Ni at the hcp Ru (21-31) twin grain boundary, preferred segregation site, areal solute density 1/0.93 nm⁻² by r2SCAN meta-GGA → smallest Ni-Ru spacing around the Ni solute 2.36 angstrom, atoms-in-molecules (AIM) charge of the Ni solute atom -0.02 e, Hirshfeld magnetic moment of the Ni solute 0.00 Bohr magnetons, volume of the Voronoi polyhedron around the Ni solute 13.5 Å³